With r²SCAN, we obtain for the (11-20) surface plane of Y2SbTe (R-3m, rhombohedral) (t_film = 4.3 Å) a surface energy of 0.85 J/m2. With PBEsol, we obtain for the (10-11) surface plane of Ta7Rh6 (R-3m, rhombohedral) (t_film = 13.3 Å) a work function of 4.42 eV. Calculations on an Au_{Zn} center in ilmenite-type zinc metastannate (substituted fraction x = 1/8) with r²SCAN yield a net spin moment of the cell of 1 μB and a largest spin moment on one atom of 0.546 μB. With LDA (VWN), we obtain for AgIBr2 (C2/m, monoclinic) a calculated band gap of 0.21 eV.